Computed values

| formula | case | method | remark | result |
|---|---|---|---|---|
| substrate-free Hf0.5Zr0.5O2 film 2 cation layers thick, cut parallel to the (111) plane of the monoclinic P21/c crystal | Hf and Zr in alternate planes, bare | r2SCAN+rVV10 | not checked against measurements | ECN of cation layer 1 from each surface, averaged over the two sides 5.5 |
| unsupported (111) nanosheet comprising 3 cationic layers of orthorhombic Pca21-ZrO2 | polar axis c, with 4 H2O taken up on each face and 1 × (H⁺ taken off on the positive face and H⁺ added on the negative face) per 46 Å² cell | r2SCAN+rVV10 | not checked against measurements | eff. coordination no., cation layer 1 from the positive-polarization side 6.8; eff. coordination no., cation layer 2 from the positive-polarization side 6.7; eff. coordination no., cation layer 3 from the positive-polarization side 6.6 |
| a free-standing (-111) film of 2 cation layers cut from monoclinic (P21/c) HfO2 | with 4 × (O replaced by 2 F) on each face per 44 Å² cell | r2SCAN+rVV10 | not checked against measurements; it may have no barrier to the lower form; only metastable | ECN of cation layer 1 from each surface, averaged over the two sides 6.4 |